Simulation summary

At the LAK on r²SCAN geometries level, the 48 Ga atoms in amorphous In-Ga oxide (In:Ga = 1:2) (defect-free, quenched sample 2) (remark: such values missed their lab check; a learned potential made the glass) shows a mean size of the quadrupole coupling C_Q of ⁷¹Ga (over all) of 16.9 MHz, a mean size of the quadrupole coupling C_Q of ⁷¹Ga (over the 29 bonded to 4 O) of 17.0 MHz, a mean size of the quadrupole coupling C_Q of ⁷¹Ga (over the 14 bonded to 5 O) of 14.7 MHz and a mean size of the quadrupole coupling C_Q of ⁷¹Ga (over the 5 bonded to 6 O) of 22.4 MHz.
According to HSE06 on r²SCAN geometries, the 12 Ga atoms in non-crystalline In–Ga–Zn oxide with [In]:[Ga]:[Zn] = 3:1:2 (defect-free, quenched sample 4) (remark: such values missed their lab check; a learned potential made the glass) has a mean size of the quadrupole coupling C_Q of ⁷¹Ga (over all) of 17.0 MHz, a mean size of the quadrupole coupling C_Q of ⁷¹Ga (over the 9 bonded to 4 O) of 16.0 MHz and a mean size of the quadrupole coupling C_Q of ⁷¹Ga (over the 3 bonded to 5 O) of 20.0 MHz.
According to r²SCAN with semicore states, the 24 Ga atoms in low-density amorphous structure of InGaZnO$_{4}$ at 5.24 grams per cubic centimetre (defect-free, quenched sample 3) (remark: such values missed their lab check; a learned potential made the glass) has a mean size of the quadrupole coupling C_Q of ⁷¹Ga (over all) of 18.1 MHz, a mean size of the quadrupole coupling C_Q of ⁷¹Ga (over the 21 bonded to 4 O) of 18.4 MHz and a mean size of the quadrupole coupling C_Q of ⁷¹Ga (over the 3 bonded to 5 O) of 16.0 MHz.
According to r²SCAN with semicore states, the 12 Ga atoms in non-crystalline In–Ga–Zn oxide with [In]:[Ga]:[Zn] = 1:1:4 (defect-free, quenched sample 3) (remark: such values missed their lab check; a learned potential made the glass) has a mean size of the quadrupole coupling C_Q of ⁷¹Ga (over all) of 15.2 MHz and a mean size of the quadrupole coupling C_Q of ⁷¹Ga (over the 10 bonded to 4 O) of 14.1 MHz.
According to HSE06 on r²SCAN geometries, the 6 Ga atoms in amorphous In-Ga-Zn oxide (In:Ga:Zn = 10:1:1) (defect-free, quenched sample 1) (remark: such values missed their lab check; a learned potential made the glass) has a mean size of the quadrupole coupling C_Q of ⁷¹Ga (over all) of 17.7 MHz and a mean size of the quadrupole coupling C_Q of ⁷¹Ga (over the 5 bonded to 4 O) of 16.7 MHz.
At the r²SCAN level, the 21 Ga atoms in non-crystalline In–Ga–Zn oxide with [In]:[Ga]:[Zn] = 1:3:6 (defect-free, quenched sample 1) (remark: such values missed their lab check; a learned potential made the glass) shows a mean size of the quadrupole coupling C_Q of ⁷¹Ga (over all) of 19.0 MHz, a mean size of the quadrupole coupling C_Q of ⁷¹Ga (over the 18 bonded to 4 O) of 19.2 MHz and a mean size of the quadrupole coupling C_Q of ⁷¹Ga (over the 3 bonded to 5 O) of 17.6 MHz.
According to LAK on r²SCAN geometries, the 24 Ga atoms in non-crystalline In–Ga–Zn oxide with [In]:[Ga]:[Zn] = 3:2:1 (defect-free, quenched sample 1) (remark: such values missed their lab check; a learned potential made the glass) has a mean size of the quadrupole coupling C_Q of ⁷¹Ga (over all) of 17.0 MHz, a mean size of the quadrupole coupling C_Q of ⁷¹Ga (over the 16 bonded to 4 O) of 18.2 MHz and a mean size of the quadrupole coupling C_Q of ⁷¹Ga (over the 8 bonded to 5 O) of 14.5 MHz.
According to r²SCAN with semicore states, the 12 Ga atoms in gallium zinc oxide (amorphous, 1 Ga per 5 Zn) (defect-free, quenched sample 1) (remark: such values missed their lab check; a learned potential made the glass) has a mean size of the quadrupole coupling C_Q of ⁷¹Ga (over all) of 18.6 MHz and a mean size of the quadrupole coupling C_Q of ⁷¹Ga (over the 11 bonded to 4 O) of 19.4 MHz.
According to r²SCAN, the 36 Ga atoms in gallium zinc oxide (amorphous, 1 Ga per 1 Zn) (defect-free, quenched sample 2) (remark: such values missed their lab check; a learned potential made the glass) has a mean size of the quadrupole coupling C_Q of ⁷¹Ga (over all) of 16.8 MHz, a mean size of the quadrupole coupling C_Q of ⁷¹Ga (over the 27 bonded to 4 O) of 16.0 MHz and a mean size of the quadrupole coupling C_Q of ⁷¹Ga (over the 9 bonded to 5 O) of 19.4 MHz.
At the LAK on r²SCAN geometries level, the 72 Ga atoms in non-crystalline Ga$_{2}$O$_{3}$ (defect-free, quenched sample 2) (remark: such values missed their lab check; a learned potential made the glass) shows a mean size of the quadrupole coupling C_Q of ⁷¹Ga (over all) of 16.2 MHz, a mean size of the quadrupole coupling C_Q of ⁷¹Ga (over the 32 bonded to 4 O) of 18.1 MHz, a mean size of the quadrupole coupling C_Q of ⁷¹Ga (over the 35 bonded to 5 O) of 14.7 MHz and a mean size of the quadrupole coupling C_Q of ⁷¹Ga (over the 5 bonded to 6 O) of 14.1 MHz.
According to r²SCAN with semicore states, the 12 Ga atoms in non-crystalline In–Ga–Zn oxide with [In]:[Ga]:[Zn] = 4:1:1 (defect-free, quenched sample 4) (remark: such values missed their lab check; a learned potential made the glass) has a mean size of the quadrupole coupling C_Q of ⁷¹Ga (over all) of 17.3 MHz, a mean size of the quadrupole coupling C_Q of ⁷¹Ga (over the 3 bonded to 4 O) of 26.0 MHz, a mean size of the quadrupole coupling C_Q of ⁷¹Ga (over the 6 bonded to 5 O) of 13.2 MHz and a mean size of the quadrupole coupling C_Q of ⁷¹Ga (over the 3 bonded to 6 O) of 16.7 MHz.
At the r²SCAN level, the 14 Ga atoms in non-crystalline In–Ga–Zn oxide with [In]:[Ga]:[Zn] = 3:1:1 (defect-free, quenched sample 2) (remark: such values missed their lab check; a learned potential made the glass) shows a mean size of the quadrupole coupling C_Q of ⁷¹Ga (over all) of 15.7 MHz, a mean size of the quadrupole coupling C_Q of ⁷¹Ga (over the 7 bonded to 4 O) of 19.2 MHz and a mean size of the quadrupole coupling C_Q of ⁷¹Ga (over the 7 bonded to 5 O) of 12.2 MHz.
According to LAK on r²SCAN geometries, the 60 Ga atoms in amorphous In-Ga oxide (In:Ga = 1:5) (defect-free, quenched sample 2) (remark: such values missed their lab check; a learned potential made the glass) has a mean size of the quadrupole coupling C_Q of ⁷¹Ga (over all) of 16.2 MHz, a mean size of the quadrupole coupling C_Q of ⁷¹Ga (over the 34 bonded to 4 O) of 15.9 MHz, a mean size of the quadrupole coupling C_Q of ⁷¹Ga (over the 20 bonded to 5 O) of 18.1 MHz and a mean size of the quadrupole coupling C_Q of ⁷¹Ga (over the 6 bonded to 6 O) of 12.0 MHz.
At the r²SCAN level, the 18 Ga atoms in non-crystalline In–Ga–Zn oxide with [In]:[Ga]:[Zn] = 1:1:2 (defect-free, quenched sample 6) (remark: such values missed their lab check; a learned potential made the glass) shows a mean size of the quadrupole coupling C_Q of ⁷¹Ga (over all) of 16.1 MHz and a mean size of the quadrupole coupling C_Q of ⁷¹Ga (over the 16 bonded to 4 O) of 16.7 MHz.
According to r²SCAN, the 18 Ga atoms in amorphous In-Ga oxide (In:Ga = 3:1) (defect-free, quenched sample 2) (remark: such values missed their lab check; a learned potential made the glass) has a mean size of the quadrupole coupling C_Q of ⁷¹Ga (over all) of 15.4 MHz, a mean size of the quadrupole coupling C_Q of ⁷¹Ga (over the 12 bonded to 4 O) of 16.4 MHz and a mean size of the quadrupole coupling C_Q of ⁷¹Ga (over the 6 bonded to 5 O) of 13.5 MHz.
According to r²SCAN with semicore states, the 24 Ga atoms in gallium zinc oxide (amorphous, 1 Ga per 2 Zn) (defect-free, quenched sample 2) (remark: such values missed their lab check; a learned potential made the glass) has a mean size of the quadrupole coupling C_Q of ⁷¹Ga (over all) of 18.5 MHz and a mean size of the quadrupole coupling C_Q of ⁷¹Ga (over the 22 bonded to 4 O) of 18.3 MHz.